Simulation summary

[PBE] HfSc2CaO6 (P4/mmm, tetragonal): calculated smallest direct gap = 1.734 eV
[HSE03] zinc-blende CdSe (F-43m, cubic): calculated band gap = 1.38 eV; vs expt.: band gap 1.7 eV (zincblende, 300 K)